Computed values

Formula, Symmetry, System, Functional, Remark, Result
C54 TiGe2, Fddd, with a the shortest axis and c the longest, TASK, not checked against measurements, "ballistic-limit conductance per cross-sectional area, current crossing the (111) plane 0.536 ×10¹⁵ S/m²; orientation-averaged ballistic conductance per unit area 0.524 ×10¹⁵ S/m²"
adsorbed cyclo-C(CHCH2)CHCHCHCH on the (0001) surface of ruthenium, -, -, rev-vdW-DF2, -, minimum adsorbate–surface C–Ru distance 2.15 angstrom; longest C–C bond in the adsorbed species 1.48 angstrom
clean Cu(110) surface, -, "etch step XeF2(g) → F (on 2 Cu) + XeF (on 2 Cu) (XeF2 breaking its Xe-F bond), 1.08 nm² cell", r²SCAN+rVV10, not checked against measurements; no saddle was found, energy barrier from the start of the reaction path 0.00 eV
COOH adsorbed on Rh(111) already carrying 9.9 CO adsorbates per square nanometre, -, 1.01 nm² cell, RPBE//rev-vdW-DF2, the same calculation in rev-vdW-DF2 missed its lab check on clean surfaces, "energy of formation from H2O(g), CH4(g) and H2(g) 3.21 eV; change in adsorption energy relative to the clean surface (positive = weaker binding) 1.20 eV"